With DFT-r2SCAN, we obtain for La3Cu2Zn9 (Immm) an ε_2^inter(0.5 eV) of 99, an ε_2^inter(0.75 eV) of 75, an ε_2^inter(1 eV) of 50, an ε_2^inter(1.25 eV) of 33, an ε_2^inter(1.5 eV) of 28 and an ε_2^inter(2 eV) of 20.

With r2SCAN with spin–orbit coupling, we obtain for PaON (F-43m) an E_g (r2SCAN+SOC) of 2.21 eV.

Calculations on Li4GdTcO6 (C2) with DFT-r2SCAN yield an atomic volume of 11 A^3/atom.

With r2SCAN+rVV10 shifted to the HSE06 gap, we obtain for KNa2ScCl6 (R3) a zero-frequency electronic refractive index of 1.65, a high-frequency dielectric constant ε_∞ of 2.71, a refractive index n (λ = 589 nm) of 1.67, a long-wavelength birefringence of 0.002, a birefringence at 589 nm of 0.003 and an Abbe number of 37.

Calculations on NaTlNpCl6 (P-31c) with r2SCAN+rVV10 yield a magnitude of the Np spin magnetic moment with spin-orbit coupling of 2.72 μ_B and a total m_s (with SOC) of 2.87 μB per formula unit.

Calculations on Hf2ZrPd3 (P4/mmm) with DFT-r2SCAN yield a Drude plasma frequency of 4.85 eV, a r.m.s. Fermi speed of 4.67 ×10⁵ m/s, a ρ·λ of 10.3 ×10⁻¹⁶ Ω m², a ħω_p,min of 2.80 eV, a highest plasma frequency ω_p in any direction of 5.61 eV and a best-axis ρλ of 7.86 ×10⁻¹⁶ Ω m².

Calculations on Ca3Cu2 (Cmc21) with r2SCAN+rVV10 yield an ε_1 at 633 nm of -10 and an absorptive part ε_2 of the complex permittivity for 633 nm light of 6.4.

Calculations on YRu2Ga2B (P4/mmm) with DFT-r2SCAN yield an ε_2^inter(3 eV) of 14 and an ε_2^inter(5 eV) of 9.7.

With DFT-r2SCAN, we obtain for NbRh2Ir (P4/mmm) a theoretical band gap in the presence of spin-orbit coupling of 0.00 eV.

Calculations on Ba8Pd3Pt2 (C2/m) with DFT-r2SCAN yield a mean Bader basin volume V_Bader of Ba of 41.0 Å3, a mean Bader basin volume V_Bader of Pd of 42.5 Å3 and a mean Bader basin volume V_Bader of Pt of 44.7 Å3.

With r2SCAN+rVV10, we obtain for Ag2CdSnTe2Se2 (Fmm2) a bulk modulus B of 47 GPa.

With DFT-r2SCAN, we obtain for FeCoSi2 (P21) a V_zz at the Fe nucleus of 2.81 ×10²¹ V/m², an EFG asymmetry (Fe) of 0.15, a V_zz at the Co nucleus of 4.05 ×10²¹ V/m², an EFG asymmetry (Co) of 0.15, a Co quadrupolar coupling magnitude of 41.1 MHz and a Co NQR frequency ν_NQR (highest line) of 8.80 MHz.